Simulation summary

* monoclinic Ca$_3$MgI$_2$Br$_6$ (space group C2/m): r2SCAN+rVV10 field gradient Vzz (Mg) -0.79 ×10²¹ V/m², field gradient's asymmetry (Mg) 0.27, quadrupole coupling size (Mg) 3.82 MHz, highest NQR line (Mg) 1.13 MHz, field gradient Vzz (I) 15.3 ×10²¹ V/m², field gradient's asymmetry (I) 0.85
* monoclinic Li$_2$ZrF$_6$ (space group C2/c): r²SCAN field gradient Vzz (Li) -0.034 ×10²¹ V/m², field gradient's asymmetry (Li) 0.97, quadrupole coupling size (Li) 0.033 MHz, highest NQR line (Li) 0.019 MHz, field gradient Vzz (Zr) -9.14 ×10²¹ V/m², field gradient's asymmetry (Zr) 0.43